PBEsol run on Pb2ZrNbO6 [R3m, no. 160], Ag(Pb) (site 1 of 2), 1 in 8 (remark: doubtful) finished: ΔE_sub = 0.40 eV
PBEsol run on hexagonal-diamond germanium, Au(Ge), 1 in 48 finished: ΔE_sub = 1.00 eV
MACE-MPA-0 (machine-learned potential) run on NbW3S7Se [Cm, no. 8], As(S) (site 4 of 7), 1 in 14 (remark: doubtful: it includes the strain energy of another functional's geometry) finished: ΔE_sub = 1.49 eV
PET-OMAD-S (machine-learned potential) run on Sc5Si2Sb [Fmmm, no. 69], Ta(Sc) (4-fold site), 1 in 20 finished: ΔE_sub = 0.56 eV
OFR2 run on 2Ha-tantalum(IV) selenide, Sb(Se), 1 in 16 (remark: doubtful: it includes the strain energy of another functional's geometry) finished: ΔE_sub = 2.14 eV
r2SCAN run on Ba2Cu3O5 [C2/m, no. 12], Zn(Cu) (4-fold site), 1 in 15 finished: ΔE_sub = -0.97 eV
LDA run on La2YNi2B2N3 [I4/mmm, no. 139], C(N) (next to 1 B), 1 in 15 (remark: doubtful: it includes the strain energy of another functional's geometry) finished: ΔE_sub = 3.30 eV
GAM run on stannite Cu2HgGeS4 [I-42m, no. 121], As(Hg), 1 in 4 (remark: doubtful: it includes the strain energy of another functional's geometry) finished: ΔE_sub = 1.26 eV
PBEsol run on Ca3Cu2Mn2As4 [P-3m1], Ge substituting for As (3-fold site), 1 in 12 finished: ΔE_sub = 1.02 eV
HSE06 run on WMoAl2N4 [P3m1, no. 156], P(N) (next to 4 Al), 1 in 16 finished: ΔE_sub = 5.04 eV
HSE06 run on orthorhombic zinc germanium dinitride, Sn(Ge), 1 in 8 (remark: doubtful: it includes the strain energy of another functional's geometry) finished: ΔE_sub = 1.40 eV
r²SCAN+SOC run on Ta3Si5C8 [Pm, no. 6], Sb(Si) (site 4 of 5), 1 in 10 (remark: doubtful: it includes the strain energy of another functional's geometry) finished: ΔE_sub = 2.06 eV